{"compound": "cubic diamond (C)", "system": "hafnium at a substitutional site, net spin 1 μB at charge +1 and 0 μB at charge 0", "method": "HISS", "remark": "from an extrapolated curve; such barriers missed their lab check, and real ones can be far lower", "classical barrier to hole trapping by the defect in charge state 0, from configuration-coordinate curves [eV]": 0.16}
{"compound": "monoclinic HfO2", "space_group": "P21/c", "system": "Te on O's site, on the O site with 4 Hf neighbours at a mean 2.20 Å, net spin 1 μB at charge +3 and 0 μB at charge +2, in a metastable form at charge +2", "method": "r²SCAN", "remark": "it has rearranged away from the named sites; one charge is never the lowest (negative U); from an extrapolated curve; such barriers missed their lab check, and real ones can be far lower", "classical electron capture barrier at charge +3 from the configuration coordinate diagram [eV]": 0.60}